We ran RPBE//r²SCAN+rVV10 on the reaction GaCl3(g) → GaCl2* + Cl* (dissociative adsorption; GaCl2 goes to the Ga atom and Cl to the As atom) at two top atoms that face each other across a trough (bare Ga and bare As) on clean GaAs(110) surface (1.35 nm² cell) (remark: r2SCAN+rVV10 missed its lab check on barriers; a higher saddle may lie on the way) and found that its ΔE‡ (from the adsorbed state) is 2.09 eV, its transition state energy with respect to the isolated reactants is 1.12 eV and its reverse barrier height Eb,rev is 0.70 eV.